Calculated properties

compound, symmetry, system, theory, remark, result
Co₂Si₂Th, #139, (001) surface plane, r²SCAN, -, adsorption energy of H by r2SCAN -0.40 eV; adsorption energy of CH3 by r2SCAN 0.20 eV; adsorption energy of H less that of CH3 by r2SCAN -0.60 eV
CNTh₂, #166, -, r²SCAN+rVV10, -, volume 18 Å³/atom
AsGe₃₁MoSe₂₄Te₇, #8, -, r²SCAN+rVV10, -, volume 24 Å³/atom
O₅SeTe, #2, -, r²SCAN+D4, -, net magnetic moment 0.0 μB/atom
La₂NO, #166, -, r²SCAN, -, bulk modulus 132 GPa
Ag₃As₄Sr₄, #194, -, r²SCAN, -, formation energy -1.0 eV/atom
NiSiV, #62, (001) surface plane, r²SCAN, -, surface energy 2.5 J/m2
C₄La₃Rh, #12, (100) surface plane, r²SCAN+rVV10, -, surface energy 1.3 J/m2
La₂S₅Sn, #55, (100) surface plane, r²SCAN+rVV10, -, surface energy 0.6 J/m2
Au₄HfPd₂Zr, #13, (010) surface plane, r²SCAN, -, adsorption energy of whole H2 in r2SCAN -0.34 eV
GaPaPt₂, #62, NSP calculation, r²SCAN, -, density 15.42 g/cm³; cohesive energy 6.09 eV/atom; states at Fermi level 0.635 per eV per atom
cubic barium metatitanate, -, (211) surface plane, r²SCAN+rVV10, -, surface energy 1.2 J/m2
FeMo₁₇NiS₃₉Ti₃, #1, -, r²SCAN, the magnetic order is undecided, net magnetic moment 0.1 μB/atom
Cr₂O₅Ti, #63, -, r²SCAN+U, -, formation energy -2.7 eV/atom
TiNb2B6, R-3m, -, r²SCAN, -, volume 9 Å³/atom
L12 Cu₃Pd, #221, -, r²SCAN, -, density 9.96 g/cm³; energy above competing phases -11 meV/atom; cohesive energy 4.04 eV/atom; states at Fermi level 0.37 per eV per atom